DFT results

- Cd₄Mg₂Se₃STe₂ in C2, No. 5: GGA-PBEsol polycrystalline shear modulus in the Voigt-Reuss-Hill approximation 14.44 GPa, E_VRH 39.32 GPa, νH 0.361, polycrystalline longitudinal sound velocity 3.684 km/s, speed of sound (shear waves, polycrystal) 1.717 km/s
- Cs₅H₄F in C2/m, No. 12: PET-MAD-S 1.6 (machine-learned potential) polycrystalline shear modulus in the Voigt-Reuss-Hill approximation 8.23 GPa, E_VRH 19.77 GPa, νH 0.201, polycrystalline longitudinal sound velocity 2.444 km/s, speed of sound (shear waves, polycrystal) 1.495 km/s, Debye temperature (elastic) 156.4 K
- CuHg₂GaSe₄ in I4̄2m, No. 121: GGA-PBEsol polycrystalline shear modulus in the Voigt-Reuss-Hill approximation 20.24 GPa, E_VRH 54.57 GPa, C11 74.17 GPa, C12 50.58 GPa, C13 52.52 GPa, C33 79.29 GPa
- Ti₄PtAg in P4/mmm, No. 123: EAM (force field) (remark: doubtful: it relaxed to a cell whose proportions differ from the given one's by over 8%) polycrystalline shear modulus in the Voigt-Reuss-Hill approximation 30.12 GPa, E_VRH 82.72 GPa, C11 162.8 GPa, C12 60.78 GPa, C13 100.0 GPa, C33 129.7 GPa
- vanadium monophosphide in P6̄m2, No. 187: PET-OMAD-S (machine-learned potential) polycrystalline shear modulus in the Voigt-Reuss-Hill approximation 127.1 GPa, E_VRH 308.2 GPa, C11 261.5 GPa, C12 89.00 GPa, C13 139.3 GPa, C33 421.5 GPa
- Na₂MgSnBr₆ in R3, No. 146: MACE-MPA-0 (machine-learned potential) polycrystalline shear modulus in the Voigt-Reuss-Hill approximation 9.11 GPa, E_VRH 24.03 GPa, C11 33.70 GPa, C12 15.69 GPa, C13 16.63 GPa, C33 34.03 GPa
- Lu2Ni2Te in P-6m2: PET-OMat-S (machine-learned potential) polycrystalline shear modulus in the Voigt-Reuss-Hill approximation 28.68 GPa, E_VRH 77.31 GPa, C11 119.0 GPa, C12 79.37 GPa, C13 58.55 GPa, C33 131.1 GPa
- Zr₃CuZn₂ in P4mm, No. 99: MACE-MPA-0 (machine-learned potential) polycrystalline shear modulus in the Voigt-Reuss-Hill approximation 35.95 GPa, E_VRH 94.96 GPa, C11 123.0 GPa, C12 60.50 GPa, C13 78.08 GPa, C33 116.5 GPa
- MgCdAl4O8 in F-43m: vdW-DF2 polycrystalline shear modulus in the Voigt-Reuss-Hill approximation 73.44 GPa, E_VRH 189.7 GPa, highest Γ-point phonon frequency of the simulation cell 771.7 cm-1, νH 0.292, polycrystalline longitudinal sound velocity 7.866 km/s, speed of sound (shear waves, polycrystal) 4.266 km/s
- NbW2Mo9 in Immm: PET-OMAD-S (machine-learned potential) polycrystalline shear modulus in the Voigt-Reuss-Hill approximation 93.75 GPa, E_VRH 250.7 GPa, highest Γ-point phonon frequency of the simulation cell 256.8 cm-1, ΔE_mix vs. Immm NbMo₃ and Immm WMo₃ -3.495 meV per atom, νH 0.337, polycrystalline longitudinal sound velocity 5.691 km/s
- ScYAuAg in F4̄3m, No. 216: PET-OMAD-S (machine-learned potential) polycrystalline shear modulus in the Voigt-Reuss-Hill approximation 23.98 GPa, E_VRH 65.93 GPa, C11 115.1 GPa, C12 74.12 GPa, C44 26.64 GPa, νH 0.375
- Zr₂Fe₂Al in Immm, No. 71: SevenNet-l3i5 (machine-learned potential) polycrystalline shear modulus in the Voigt-Reuss-Hill approximation 30.10 GPa, E_VRH 83.63 GPa, νH 0.389, polycrystalline longitudinal sound velocity 5.035 km/s, speed of sound (shear waves, polycrystal) 2.144 km/s, Debye temperature (elastic) 284.6 K
- In₄PAsBi₂ in P4̄2m, No. 111: GGA-PBEsol polycrystalline shear modulus in the Voigt-Reuss-Hill approximation 18.57 GPa, E_VRH 49.07 GPa, C11 62.96 GPa, C12 37.47 GPa, C13 36.70 GPa, C33 64.37 GPa
- Ti3Mn2Fe in P4/mmm: MACE-MPA-0 (machine-learned potential) polycrystalline shear modulus in the Voigt-Reuss-Hill approximation 81.68 GPa, E_VRH 212.1 GPa, C11 335.9 GPa, C12 96.61 GPa, C13 94.10 GPa, C33 333.0 GPa
- Hf2Ti2P in P-3m1: GGA-PBEsol polycrystalline shear modulus in the Voigt-Reuss-Hill approximation 28.53 GPa, E_VRH 79.02 GPa, C11 142.3 GPa, C12 112.6 GPa, C13 83.98 GPa, C33 181.8 GPa
- Ca3Mg2Cu2As4 in P-3m1: GGA-PBEsol polycrystalline shear modulus in the Voigt-Reuss-Hill approximation 43.37 GPa, E_VRH 105.6 GPa, C11 140.9 GPa, C12 44.49 GPa, C13 30.06 GPa
- CaSnN₂ in I4̄2d, No. 122: PET-OMat-S (machine-learned potential) (remark: doubtful: it relaxed to a cell whose proportions differ from the given one's by over 8%) polycrystalline shear modulus in the Voigt-Reuss-Hill approximation 34.52 GPa, E_VRH 90.90 GPa, C11 188.5 GPa, C12 66.64 GPa, C13 79.47 GPa, C33 68.66 GPa
- HfTiMoPt in P4mm: PET-OMat-S (machine-learned potential) polycrystalline shear modulus in the Voigt-Reuss-Hill approximation 55.41 GPa, E_VRH 150.2 GPa, C11 244.2 GPa, C12 149.3 GPa, C13 121.8 GPa, C33 280.5 GPa
- Al₄P₃N in Pm3̄m, No. 221: PET-OMat-S (machine-learned potential) polycrystalline shear modulus in the Voigt-Reuss-Hill approximation 73.27 GPa, E_VRH 183.1 GPa, highest Γ-point phonon frequency of the simulation cell 411.6 cm-1, νH 0.249, polycrystalline longitudinal sound velocity 8.441 km/s, speed of sound (shear waves, polycrystal) 4.879 km/s
- Ga₂AlAsSb₂ in P3m1, No. 156: HSE polycrystalline shear modulus in the Voigt-Reuss-Hill approximation 36.34 GPa, E_VRH 90.31 GPa, C11 110.9 GPa, C12 33.14 GPa, C13 28.82 GPa, C33 123.2 GPa
- Ca₂Au₃Si in R3̄m, No. 166: PET-MAD-S 1.6 (machine-learned potential) polycrystalline shear modulus in the Voigt-Reuss-Hill approximation 31.28 GPa, E_VRH 82.49 GPa, C11 132.1 GPa, C12 64.64 GPa, C13 45.50 GPa, C33 113.0 GPa
- K2YBiS4 in P2/m: GGA-PBEsol polycrystalline shear modulus in the Voigt-Reuss-Hill approximation 27.05 GPa, E_VRH 67.45 GPa, νH 0.247, polycrystalline longitudinal sound velocity 4.455 km/s, speed of sound (shear waves, polycrystal) 2.583 km/s
- Mg₃Y₄Al in P4/mmm, No. 123: MACE-MPA-0 (machine-learned potential) polycrystalline shear modulus in the Voigt-Reuss-Hill approximation 28.07 GPa, E_VRH 69.89 GPa, C11 65.43 GPa, C12 36.12 GPa, C13 36.73 GPa, C33 61.33 GPa
- MgLuPt₂Al₂ in P3̄m1, No. 164: MACE-MPA-0 (machine-learned potential) polycrystalline shear modulus in the Voigt-Reuss-Hill approximation 40.47 GPa, E_VRH 107.1 GPa, C11 199.6 GPa, C12 102.3 GPa, C13 57.53 GPa, C33 120.9 GPa
- RaPdBr₆ in R3̄m, No. 166: PET-MAD-S 1.6 (machine-learned potential) polycrystalline shear modulus in the Voigt-Reuss-Hill approximation 10.47 GPa, E_VRH 26.77 GPa, C11 25.55 GPa, C12 11.31 GPa, C13 16.93 GPa, C33 56.16 GPa
- Au₃VSe₄ in P4̄3m, No. 215: PET-MAD-S 1.6 (machine-learned potential) polycrystalline shear modulus in the Voigt-Reuss-Hill approximation 12.07 GPa, E_VRH 31.70 GPa, C11 49.78 GPa, C12 17.43 GPa, C44 9.91 GPa, νH 0.313
- BeCd₃Te₂Se₂ in Cmm2, No. 35: Hartree-Fock+SOC polycrystalline shear modulus in the Voigt-Reuss-Hill approximation 21.92 GPa, E_VRH 56.71 GPa, highest Γ-point phonon frequency of the simulation cell 369.0 cm-1, ΔE_mix vs. P4̄3m BeCd₃Se₄ and P4̄3m BeCd₃Te₄ 21.00 meV per atom, νH 0.294, polycrystalline longitudinal sound velocity 3.831 km/s
- BeCu2Br4 in I-42m: MACE-MPA-0 (machine-learned potential) polycrystalline shear modulus in the Voigt-Reuss-Hill approximation 12.75 GPa, E_VRH 32.67 GPa, C11 40.71 GPa, C12 13.62 GPa, C13 20.04 GPa, C33 34.75 GPa
- nickel(II) niobate in C2/m, No. 12: PET-OMat-S (machine-learned potential) polycrystalline shear modulus in the Voigt-Reuss-Hill approximation 27.04 GPa, E_VRH 74.75 GPa, νH 0.382, polycrystalline longitudinal sound velocity 5.356 km/s, speed of sound (shear waves, polycrystal) 2.341 km/s, Debye temperature (elastic) 337.0 K
- NaAlS₂ in C2/c, No. 15: GGA-PBEsol polycrystalline shear modulus in the Voigt-Reuss-Hill approximation 15.36 GPa, E_VRH 37.95 GPa, νH 0.235, polycrystalline longitudinal sound velocity 4.468 km/s, speed of sound (shear waves, polycrystal) 2.630 km/s
- AgNi₇ in P4/mmm, No. 123: EAM (force field) polycrystalline shear modulus in the Voigt-Reuss-Hill approximation 60.08 GPa, E_VRH 158.1 GPa, C11 253.3 GPa, C12 63.26 GPa, C13 118.2 GPa, C33 180.4 GPa
- ZrTi2B6 in R-3m: PET-OMat-S (machine-learned potential) polycrystalline shear modulus in the Voigt-Reuss-Hill approximation 228.2 GPa, E_VRH 516.5 GPa, C11 573.1 GPa, C12 50.14 GPa, C13 117.1 GPa, C33 400.1 GPa